crystal	symmetry	system	functional	remark	result
fluorinated α-Al2O3 (0001) surface with an F coverage of 15.3 nm⁻²	-	ligand transfer F* + Hhfac → hfac* + HF, which hands hfac to a top Al atom (originally bonded to 3 O and 3 F), cell area 1.37 nm²	HSE06-D3(BJ)//r²SCAN+rVV10	not checked against measurements	adsorption energy before reaction (negative if bound) -0.48 eV; ΔE_rxn (separated reactants → separated products, lowest-energy surface configuration found) 1.60 eV
H2S/rutile SnO2(110), hydroxylated (terminal OH: 4.7 nm⁻², bridging OH: 4.7 nm⁻²)	-	molecularly adsorbed at 0.78 per nm²	ωB97M-V//r²SCAN+rVV10	not checked against measurements; depends on the slab's thickness	adsorption energy E_ads (negative = exothermic) -0.32 eV
bare Mo(110)	-	Pt atom (bonded to 3 C, and to 3 Mo of the surface) of intact adsorbed Pt(MeCp)Me3, coverage 0.89 per nm²	PBEsol ΔSCF on r²SCAN+rVV10 geometries	not checked against measurements; partly dissociated, with a bond stretched by over 18%; less sure for a transition metal in a compound	core-level Pt 4f7/2 binding-energy shift (relative to Pt bonded to 8 C in gaseous Pt(MeCp)Me3, after adding the adsorbate-free surface's work function) -1.70 eV
Pca2₁ HfO2 with 6.25% Al on cation sites, compensated by vacancies on 1.56% of O sites	-	ε_biax = 0%, (111) film, one Hf30Al2O63 SQS, monodomain, axes: 1 long, 3 along P (P = 0 in fluorite)	r²SCAN	not checked against measurements	elastic tensor component C11 320 GPa; elastic tensor component C22 396 GPa; elastic tensor component C33 407 GPa; elastic tensor component C23 133 GPa; elastic tensor component C13 94 GPa; elastic tensor component C12 123 GPa
the C54 TiSi2(001) / 6.8 N atoms per nm² / C54 TiSi2(001) junction	-	listed from the bottom up, close-packed rows parallel, with a the shortest axis and c the longest	PBEsol + Landauer transport	the same calculation in r2SCAN missed its lab check on sharp joins of pure metals; an idealized interface	area-normalized resistance 3.00 fΩ m²; mean reflection coefficient for electrons 61.6 %; Landauer–Büttiker conductance per unit area 0.2052 ×10¹⁵ S/m²
amorphous In-Ga-Zn oxide (In:Ga:Zn = 1:1:4)	-	O atom (bonded to 1 Ga and 3 Zn; 3.14 Å from the defect) at an O vacancy (charge 0; the missing O was bonded to 1 Ga and 3 Zn; nearest metals Zn at 1.5 Å, Ga at 1.6 Å, Zn at 2.2 Å, Zn at 2.6 Å and Zn at 2.8 Å)	LAK on r²SCAN geometries	such values missed their lab check; a learned potential made the glass; includes a lasting rearrangement of the glass	C_Q (e²qQ/h) of ¹⁷O 2.85 MHz
polar orthorhombic (Pca21) ZrO2 with Y on 6.25% of the cation sites, Ga on 6.25% of the cation sites and compensating vacancies on 3.12% of the O sites	-	stress-free, one quasi-random Zr28Y2Ga2O62 cell, uniform polarization reversal with oxygen crossing the cation planes, through Pbcm	r²SCAN+rVV10	this method missed its lab check; real films switch at far lower fields	intrinsic Ec from the steepest slope of the path (forward) 13.7 MV/cm; theoretical intrinsic coercivity from the steepest slope of the polarization-reversal path, backward 10.4 MV/cm
a-InGaZnO (In:Ga:Zn = 10:1:1)	-	In atom (bonded to 5 O; 3.96 Å from the defect) at interstitial H (charge -1; as H on metal; nearest metals Zn at 1.8 Å, In at 2.0 Å, In at 2.1 Å, Zn at 3.2 Å and In at 3.3 Å)	HSE06 on r²SCAN geometries	such values missed their lab check, which had only other elements; a learned potential made the glass; usually not the lowest form at this charge	indium-115 quadrupolar coupling C_Q 247 MHz
monoclinic HfO2	P21/c	Cu on Hf's site	r²SCAN with HSE06 band edges	less sure for a partly filled d or f shell; the host's gap may be too narrow; this method missed its lab check	(+2/+1) defect level above the top of the valence band 0.59 eV; (+2/+1) defect level below the bottom of the conduction band 5.10 eV; (+1/−1) defect level above the top of the valence band 0.78 eV; (+1/−1) defect level below the bottom of the conduction band 4.90 eV; (−1/−2) defect level above the top of the valence band 1.91 eV; (−1/−2) defect level below the bottom of the conduction band 3.78 eV
clean Cu(111) surface	-	pentakis(dimethylamido)tantalum adsorbed, in-plane cell area 0.88 nm², pressure of the gas 10 Pa	transition-state theory on optB88-vdW//r²SCAN+rVV10	not checked against measurements; crowded by its periodic images	log10 θeq of the intact molecule at 250 °C, neglecting reactions -1.6
the product complex of the gas-phase reaction MoOF4 + Si(NH2)4 → MoO(NH2)F3 + SiF(NH2)3	-	singlet; second reactant: a molecular model of an amino group; surface modeled: silicon nitride	ωB97M-V//ωB97X-D3(BJ)	not checked against measurements	enthalpy relative to the separated reactants at 298 K -137.8 kJ mol⁻¹
bare a-InGaZnO4	-	surface O atom (bonded to 2 Ga, and to In of the adsorbate; 0.3 Å below the adsorbate-free surface's top heavy atom) beside intact adsorbed (3-dimethylaminopropyl)dimethylindium, coverage = 0.86/nm2	r²SCAN ΔSCF on r²SCAN+rVV10 geometries	its lab check passed, but had no case like this; one small patch, and a learned potential made the glass; partly dissociated, with a bond stretched by over 18%; at best metastable, as a reacted form is lower	BE(O 1s) relative to E_vac of the surface prior to adsorption (single-line experimental calibration) 536.10 eV; O 1s chemical shift referenced to the substrate's own O 1s line 0.06 eV; ΔBE_initial(O 1s) vs. substrate peak -0.03 eV; final-state contribution to the O 1s core-level shift relative to the substrate peak 0.09 eV